Calculated properties

We ran r2SCAN meta-GGA on rhombohedral Al₆YLa (space group R3m) and found that its Al–Al nearest-neighbor distance is 2.66 Å, its distance between the nearest yttrium and aluminum atoms is 3.04 Å and its distance between the nearest lanthanum and aluminum atoms is 3.13 Å.